Simulation summary

[ωB97M-V/SMD//B3LYP-D4] intermediate in the aqueous cleavage of the Si-N bond of Si(OSi(OH)3)(OH)2-NHSiH3 (a cluster model of nitride with silica on it) by HF, 3 further explicit waters, etchant at 1 mol/L, associative path; at this point: adduct: bond order (Wiberg) of the Si–N linkage to the departing fragment = 0.42, central Si atomic charge (IAO) = 1.90 e, q_IAO(leaving N) = -0.94 e, Wiberg bond index (WBI) for the new Si-F bond = 0.49
[r²SCAN+rVV10] H2 on a free-standing graphene monolayer, adsorbed as the whole molecule, 0.77 per square nanometre: deformation energy of the substrate = 0.00 eV, molecular deformation energy on adsorption = 0.00 eV, interaction energy of the deformed adsorbate and surface = -0.05 eV, nonlocal dispersion contribution to the adsorption energy = -0.03 eV, change in zero-point vibrational energy on adsorption = 0.02 eV, ω_max of the adsorbate (harmonic) = 4404 1/cm